DFT results

α-cristobalite SiO2(101) slab bearing 4.9 single silanols (≡Si-OH) per square nanometer of surface, band of the O-H stretch of weakly hydrogen-bonded OH bonded to Si (the lower in wavenumber of 2 such; one mode per cell) at the reacting site before the step O-SiMe3* + MoO2Cl2 → O-MoO2Cl* + SiMe3Cl (earlier: SiMe3(NMe2) binds at O-H and loses NMe2 as HNMe2), cell area 1.6 nm² by r²SCAN+rVV10 (remark: such values missed their lab check in r2SCAN+rVV10; rough for a hydrogen-bonded group) => anharmonic wavenumber (Morse estimate) 3499 cm-1